At the DFT (PBEsol) level, FeMoSi2 (iron molybdenum silicide) (space group P2_1, monoclinic) shows a shortest distance between two atoms of 2.260 Å.

At the DFT (PBE) level, Pb5S2Se3 (space group C2/m) shows a shortest distance between two atoms of 3.011 Å.

At the DFT (PBEsol) level, ordered Hf0.5Zr0.5O2 (space group P2_1/m, monoclinic) shows a shortest distance between two atoms of 2.067 Å.

According to DFT (PBEsol), intermetallic FeNi2 (space group P2/m, monoclinic) has a shortest distance between two atoms of 2.442 Å.

At the DFT (PBEsol) level, Li2LuBiS4 (lithium lutetium bismuth sulfide) (space group C2/m, monoclinic) shows a shortest distance between two atoms of 2.661 Å.

According to DFT (PBEsol), AuGaO3 (gold gallium oxide) (space group Cc, monoclinic) has a shortest distance between two atoms of 1.894 Å.

At the DFT (PBEsol) level, AgBiO2 (silver bismuth oxide) (space group C2/m, monoclinic) shows a shortest distance between two atoms of 2.020 Å.

According to DFT (PBEsol), VMoGe4 (vanadium molybdenum germanide) (space group P2_1/m, monoclinic) has a shortest distance between two atoms of 2.504 Å.